Simulation summary

HSE06 on r²SCAN geometries predicts that an O atom (bonded to 3 Ga; 1.60 Å from the defect) at an O vacancy holding two H (charge +2; as one H on metal and a hydroxyl; the missing O was bonded to 3 Ga; nearest metals Ga at 1.7 Å, Ga at 2.1 Å, Ga at 2.9 Å, Ga at 3.3 Å and Ga at 3.4 Å) in amorphous Ga$_2$O$_3$ (a-Ga$_2$O$_3$) (remark: such values missed their lab check; a learned potential made the glass; the sign means little, as η is near 1) has a ¹⁷O C_Q of -4.04 MHz.
rev-vdW-DF2 predicts that Ir(cod)Cp adsorbed on Ir(211) precovered with 7.7 CO per nm² (1.82 nm² cell, cod: 1,5-cyclooctadiene) has a total net Bader charge summed over the adsorbate atoms of 0.38 e, a ΔWF on adsorption of -1.15 eV and a harmonic ν$_{max}$ of the adsorbate of 3164 1/cm.
r²SCAN + T-matrix and Boltzmann transport gives B$_\text{i}$ in α-BeO (defect charge +3, concentration 1e20 cm⁻³, carrier-phonon scattering not included) (remark: this method missed its lab check on dopants that give free carriers; the defect's scattering is probably a little low) an in-plane (⊥ c) lattice thermal conductivity at 300 K of 145 W m⁻¹ K⁻¹ and a lattice thermal conductivity along the c axis at 300 K of 137 W m⁻¹ K⁻¹.
HSE06 gives Au on In's site in zinc-blende InP (F-43m) (charge +1, spin 3/2, about Td symmetry, nucleus: P with 4 In at 2.56 Å, 10.54 Å from the atom with the most spin, mean of 12 alike) (remark: the ground state is unsure; the isotropic part lacks core polarization) an A$_{iso}$(³¹P) of 2.05 MHz and a ³¹P dipolar HFC A$_{dip}$ (A∥ = A$_{iso}$ + 2A_dip) of 0.90 MHz.